Calculated properties

Cl6MnNpTl [P-31c] by r2SCAN+U → field gradient Vzz (Cl) -4.74 ×10²¹ V/m², field gradient's asymmetry (Cl) 0.61, quadrupole coupling size (Cl) 9.37 MHz, highest NQR line (Cl) 4.97 MHz
ClCuSTe [P21/c] by r2SCAN+rVV10 → field gradient Vzz (S) -15.9 ×10²¹ V/m², field gradient's asymmetry (S) 0.80, quadrupole coupling size (S) 26.7 MHz, highest NQR line (S) 14.7 MHz, field gradient Vzz (Cl) -6.70 ×10²¹ V/m², field gradient's asymmetry (Cl) 0.76